{"formula": "Ni6SbTe2", "sg": "I4mm, tetragonal", "xc": "anisotropic Eliashberg theory in PBEsol", "critical temperature within the anisotropic Migdal–Eliashberg formalism [K]": 0.0}
{"formula": "LaTcRuSi2", "sg": "I-4m2, tetragonal", "xc": "anisotropic Eliashberg theory in PBEsol", "critical temperature within the anisotropic Migdal–Eliashberg formalism [K]": 0.9}
{"formula": "CuSe", "sg": "F-43m, cubic", "xc": "anisotropic Eliashberg theory in PBEsol", "critical temperature within the anisotropic Migdal–Eliashberg formalism [K]": 1.6}
{"formula": "NaBa2O", "sg": "Cmme, orthorhombic", "xc": "anisotropic Eliashberg theory in PBEsol", "critical temperature within the anisotropic Migdal–Eliashberg formalism [K]": 0.0}
{"formula": "HfOs", "sg": "Pm-3m", "xc": "anisotropic Eliashberg theory in PBEsol", "critical temperature within the anisotropic Migdal–Eliashberg formalism [K]": 0.0}
{"formula": "BiNb2S4", "sg": "R-3m, rhombohedral", "xc": "anisotropic Eliashberg theory in PBEsol", "critical temperature within the anisotropic Migdal–Eliashberg formalism [K]": 3.7}
{"formula": "CaC", "sg": "C2/m", "xc": "anisotropic Eliashberg theory in PBEsol", "critical temperature within the anisotropic Migdal–Eliashberg formalism [K]": 0.2}
{"formula": "LiIrAl2", "sg": "Fm-3m, cubic", "xc": "anisotropic Eliashberg theory in PBEsol", "critical temperature within the anisotropic Migdal–Eliashberg formalism [K]": 0.6}
{"formula": "CaBeGe", "sg": "P-6m2, hexagonal", "xc": "anisotropic Eliashberg theory in PBEsol", "critical temperature within the anisotropic Migdal–Eliashberg formalism [K]": 1.0}
{"formula": "LiRuAl2", "sg": "Fm-3m, cubic", "xc": "anisotropic Eliashberg theory in PBEsol", "critical temperature within the anisotropic Migdal–Eliashberg formalism [K]": 0.3}
{"formula": "YPtP", "sg": "P-6m2, hexagonal", "xc": "anisotropic Eliashberg theory in PBEsol", "critical temperature within the anisotropic Migdal–Eliashberg formalism [K]": 0.8}
{"formula": "LiTaB4", "sg": "P6/mmm, hexagonal", "xc": "anisotropic Eliashberg theory in PBEsol", "critical temperature within the anisotropic Migdal–Eliashberg formalism [K]": 0.0}
{"formula": "Na2Ti2As2H", "sg": "I4/mmm, tetragonal", "xc": "anisotropic Eliashberg theory in PBEsol", "critical temperature within the anisotropic Migdal–Eliashberg formalism [K]": 0.0}
{"formula": "CaZrTcH6", "sg": "F-43m", "xc": "anisotropic Eliashberg theory in PBEsol", "critical temperature within the anisotropic Migdal–Eliashberg formalism [K]": 13.4}
{"formula": "HfTe", "sg": "P4/nmm, tetragonal", "xc": "anisotropic Eliashberg theory in PBEsol", "critical temperature within the anisotropic Migdal–Eliashberg formalism [K]": 2.9}
{"formula": "LiCaAl", "sg": "Imma, orthorhombic", "xc": "anisotropic Eliashberg theory in PBEsol", "critical temperature within the anisotropic Migdal–Eliashberg formalism [K]": 0.0}
{"formula": "ScB", "sg": "R-3m", "xc": "anisotropic Eliashberg theory in PBEsol", "critical temperature within the anisotropic Migdal–Eliashberg formalism [K]": 0.0}
{"formula": "La4Th", "sg": "R-3m, rhombohedral", "xc": "anisotropic Eliashberg theory in PBEsol", "critical temperature within the anisotropic Migdal–Eliashberg formalism [K]": 6.7}
{"formula": "ZrCd", "sg": "P4/mmm", "xc": "anisotropic Eliashberg theory in PBEsol", "critical temperature within the anisotropic Migdal–Eliashberg formalism [K]": 0.0}
{"formula": "SrMgRhH6", "sg": "F-43m, cubic", "xc": "anisotropic Eliashberg theory in PBEsol", "critical temperature within the anisotropic Migdal–Eliashberg formalism [K]": 40.5}
{"formula": "Hf2TlS", "sg": "P-6m2, hexagonal", "xc": "anisotropic Eliashberg theory in PBEsol", "critical temperature within the anisotropic Migdal–Eliashberg formalism [K]": 0.2}
{"formula": "Nb2Be2Al", "sg": "Fdd2, orthorhombic", "xc": "anisotropic Eliashberg theory in PBEsol", "critical temperature within the anisotropic Migdal–Eliashberg formalism [K]": 0.7}
{"formula": "ScHfN2", "sg": "R-3m, rhombohedral", "xc": "anisotropic Eliashberg theory in PBEsol", "critical temperature within the anisotropic Migdal–Eliashberg formalism [K]": 0.9}
{"formula": "NbP", "sg": "P63/mmc, hexagonal", "xc": "anisotropic Eliashberg theory in PBEsol", "critical temperature within the anisotropic Migdal–Eliashberg formalism [K]": 0.1}